Calculated properties

The 13 non-hydroxyl O atoms (those within 4 Å of the defect) at interstitial H (charge +1; as a hydroxyl; nearest metals Ga at 2.5 Å, Ga at 2.6 Å, In at 2.6 Å, In at 2.7 Å and In at 2.7 Å) in melt-quenched amorphous InGaZnO4 (quench rate 3 K/ps) was studied in DFT-r2SCAN (remark: not checked against measurements; a learned potential made the glass; without the cell's charged background, about 0.2 eV higher per unit of positive charge), where its mean initial-state O 1s binding-energy shift (relative to the same atoms without the defect) equals 0.09 eV.